Formula, Symmetry, Case, Functional, Defect formation energy [eV]
Li2Mo3S4, P1, "neutral Mo vacancy, Mo-rich", r2SCAN+rVV10, 2.49
Ba₃Pt₈Tl, "R3m, No. 160", "neutral barium monovacancy, Ba-rich", r²SCAN, 2.30
BaGd2Si3O10, P21/m, "neutral Si vacancy, Si-rich", r²SCAN, 12.28
Ba5Si2N6, P212121, "neutral N vacancy, N-rich", r²SCAN, 2.91
MnCo2Ga3, P4/mmm, "neutral Mn vacancy, Mn-rich", r²SCAN, 0.76
AgCdInS₃, "Cm, No. 8", "neutral indium monovacancy, In-rich", r²SCAN, 4.20
Ba₃Ta₄NbO₁₅, "P4/mbm, No. 127", "neutral oxygen monovacancy, O-rich", r²SCAN, 6.17
Lu2ZrO5, C2/c, "neutral Lu vacancy, Lu-rich", r²SCAN, 13.31